Cd3Mg2S4Se [Imm2, No. 44] by WC => V/N 24.8 Å³ per atom